wurtzite gallium nitride (space group P63mc), Pd_Ga defect, charge 0, spin 3/2, about C3v symmetry, nucleus: Ga with 4 N at 1.94 to 1.95 Å, 3.21 Å from the atom with the most spin, mean of 3 alike / PBEsol on HSE06 geometries / e²qQ/h for ⁶⁹Ga: 4.06 MHz / atomic spin population (Voronoi partitioning): 0.008 electrons